crystal & symmetry & theory & energy relative to the fluorite structure [meV/atom] \\
\hline
orthorhombic-I zirconium oxide & Pbca & DFT (PBEsol) & -38.76 \\
monoclinic HfO2 & P21/c & DFT (r2SCAN) & -83.70 \\